{"formula": "rock salt Al0.75Sc0.25N with Be on 2.08% of the cation sites and O on 2.08% of the anion sites", "case": "stress-free, one quasi-random Al35Sc12BeN47O cell", "xc": "HSE06 on r²SCAN+rVV10 geometries", "remark": "this method missed its lab check", "calculated E_gap (counting any defect levels) [eV]": 3.09}